DFT results

Compound & Space group & Functional & Result \\
\hline
AgHfS2 & R3m & revPBE & density of states within about 0.2 eV of the Fermi level 0.444 states/eV per atom; mean Fermi velocity 4.639 10⁵ m/s \\
WTeReSe9 & P3m1 & PBEsol & formation energy 0.1 eV/atom \\
Ga2InBN4 & Cm & SevenNet-0 (machine-learned potential) & volume 11 Å³/atom \\
Hf2PbBaO6 & I4mm & HSE06@PBE & calculated smallest direct gap 5.221 eV \\